amorphous InGaZnO4 (cooled at 270 K/ps), O atom (of those within 4 Å) whose 1s level changes most at an O vacancy (charge +2) / HSE06 on r²SCAN geometries (remark: such values missed their lab check; a learned potential made the glass; some sites aren't minima in HSE06; some sites include a lasting rearrangement of the glass) / ¹⁷O NMR quadrupolar coupling magnitude abs(C_Q), averaged over the 6 sites with 1 O–In and 2 O–Ga bonds each: 5.80 MHz / size of the quadrupole coupling C_Q of ¹⁷O (mean over the 5 sites where it's bonded to 1 In, 1 Ga and 2 Zn): 3.17 MHz